ZrTi$_{2}$PdSi$_{4}$ (space group Pm, no. 6), biaxially strained by +0.8% in the (010) plane; PBEsol; calculated band gap: 0.00 eV
Zn$_{3}$Hg$_{2}$S$_{4}$Se (space group I$\bar{4}$m2, no. 119); HSE06; calculated smallest direct gap: 1.281 eV